Simulation summary

At the PBEsol+DMFT level, Ca2LuRuO6 in P4/mmm shows a largest long-lived d-shell local moment in the paramagnetic state of 2.235 μ_B and a highest instantaneous on-site magnetic moment of the d electrons of 2.579 μ_B. At the LDA level, Ge₂N₂O in Imm2, no. 44 (-1% biaxial strain in the (100) plane) shows a mh* (harmonic average over directions) of 1.397 m0, a strain energy of 1.478 meV per atom and a half-trace of the in-plane stress tensor (compression negative) of -1.863 GPa. According to GGA-PBEsol, ScMn₂Al₅ in I4/mmm, no. 139 (-0.8% biaxial strain in the (001) plane) has a cell volume per atom of 15 Å³ per atom. According to HSEsol, TiPt₂S₃Se₃ in P3m1, no. 156 (-1.6% biaxial strain in the (0001) plane) has a theoretical direct gap Eg,dir of 0.803 eV.